Computed values

According to r²SCAN+D3(BJ), V3Cu2 (space group I4/mmm) has a density of electronic states g(E) within roughly 0.2 eV on either side of the Fermi level of 0.685 states/eV per atom.

According to HSE12s, Al3CuTi4 (space group P4/mmm) has a density of electronic states g(E) within roughly 0.2 eV on either side of the Fermi level of 0.546 states/eV per atom.

According to SCAN, FeSi-type AlPd (+1.5% shear strain between [110] and [001]) has a density of electronic states g(E) within roughly 0.2 eV on either side of the Fermi level of 0.252 states/eV per atom.

At the vdW-DF3-opt2 level, ScZrRhCu (space group F-43m) (+0.75% biaxial strain in the (001) plane) shows a density of electronic states g(E) within roughly 0.2 eV on either side of the Fermi level of 0.760 states/eV per atom, a Fermi velocity averaged over the Fermi surface of 3.844 10⁵ m/s, an energy difference ΔE with respect to the unstrained lattice of 0.670 meV/atom and an average in-plane stress (tensile positive) of 1.010 GPa.

According to SG4, MoP2 (space group C2/m) has a density of electronic states g(E) within roughly 0.2 eV on either side of the Fermi level of 0.213 states/eV per atom.

According to r²SCAN+rVV10, Cu4Ni (space group I4/m) has a density of electronic states g(E) within roughly 0.2 eV on either side of the Fermi level of 0.405 states/eV per atom.

According to WC, Co2CuNb3 (space group P-3m1) has a density of electronic states g(E) within roughly 0.2 eV on either side of the Fermi level of 0.860 states/eV per atom.

According to WC, Al3Ca3CuSi2 (space group P-62m) has a density of electronic states g(E) within roughly 0.2 eV on either side of the Fermi level of 0.258 states/eV per atom.

At the PBEsol level, Ga3InP2Sb2 (space group P3m1) shows a density of electronic states g(E) within roughly 0.2 eV on either side of the Fermi level of 0.047 states/eV per atom, a GH of 32.87 GPa, a Young's modulus (Voigt–Reuss–Hill average) of 83.49 GPa, an elastic stiffness coefficient c11 of 106.0 GPa, an elastic stiffness coefficient c12 of 42.89 GPa and an elastic stiffness coefficient c13 of 29.07 GPa.

According to HSE06, IrNb3Ru4 (space group I4/mmm) has a density of electronic states g(E) within roughly 0.2 eV on either side of the Fermi level of 0.612 states/eV per atom.

At the OFR2 level, CaS2Sc (space group R-3m) shows a density of electronic states g(E) within roughly 0.2 eV on either side of the Fermi level of 0.417 states/eV per atom and a Fermi velocity averaged over the Fermi surface of 5.148 10⁵ m/s.

According to HSE06, Ag2Au3Sn (space group R32) (on the lattice of Au3In2Sn) has a density of electronic states g(E) within roughly 0.2 eV on either side of the Fermi level of 0.322 states/eV per atom.

According to HISS, LuIr (space group P63/mmc) (remark: doubtful: it relaxed to a cell whose proportions differ from the given one's by over 8%) has a density of electronic states g(E) within roughly 0.2 eV on either side of the Fermi level of 0.374 states/eV per atom and a Fermi velocity averaged over the Fermi surface of 4.382 10⁵ m/s.

According to MS-PBEl, Al4NiPdRu4 (space group Amm2) (-0.5% uniaxial strain along [001]) has a density of electronic states g(E) within roughly 0.2 eV on either side of the Fermi level of 1.009 states/eV per atom.

According to MVS, Lu4Ir2AgAuC2 (space group I4/mmm) (+2.25% shear strain between [100] and [001]) has a density of electronic states g(E) within roughly 0.2 eV on either side of the Fermi level of 0.238 states/eV per atom.

At the r2SCAN level, AgN2SiTi4 (space group P-6m2) shows a density of electronic states g(E) within roughly 0.2 eV on either side of the Fermi level of 0.423 states/eV per atom.

At the HSE06 level, P5Ti4 (space group I4/m) shows a density of electronic states g(E) within roughly 0.2 eV on either side of the Fermi level of 0.254 states/eV per atom.

According to r2SCAN, GeNi2 (space group P63/mmc) (-1% biaxial strain in the (11-20) plane) has a density of electronic states g(E) within roughly 0.2 eV on either side of the Fermi level of 0.574 states/eV per atom, an energy difference ΔE with respect to the unstrained lattice of 1.832 meV/atom and an average in-plane stress (tensile positive) of -2.687 GPa.

According to HSE06, CNNb2Ta2 (space group P3m1) has a density of electronic states g(E) within roughly 0.2 eV on either side of the Fermi level of 0.314 states/eV per atom, a GH of 139.4 GPa, a Young's modulus (Voigt–Reuss–Hill average) of 357.3 GPa, an elastic stiffness coefficient c11 of 477.3 GPa, an elastic stiffness coefficient c12 of 160.3 GPa and an elastic stiffness coefficient c13 of 171.8 GPa.

According to HSE06, LuCoSi (space group P4/nmm) has a density of electronic states g(E) within roughly 0.2 eV on either side of the Fermi level of 0.287 states/eV per atom.

According to LDA, Cd2Fe3Si (space group R-3m) (+2.4% biaxial strain in the (0001) plane) has a density of electronic states g(E) within roughly 0.2 eV on either side of the Fermi level of 0.824 states/eV per atom, a spin polarization near the Fermi level of -53.94 %, a maximum local spin moment of 1.804 Bohr magnetons and an average in-plane stress (tensile positive) of 6.207 GPa.

At the HSE06 level, Pd3Sr2 (space group Immm) shows a density of electronic states g(E) within roughly 0.2 eV on either side of the Fermi level of 0.281 states/eV per atom.

At the SOGGA level, CoCuPd8 (space group Cmmm) shows a density of electronic states g(E) within roughly 0.2 eV on either side of the Fermi level of 1.609 states/eV per atom, a spin polarization near the Fermi level of -42.82 % and a maximum local spin moment of 2.138 Bohr magnetons.

According to LDA, Zr2CAs (space group P63/mmc) (on the lattice of Ti2CAs) has a density of electronic states g(E) within roughly 0.2 eV on either side of the Fermi level of 0.445 states/eV per atom.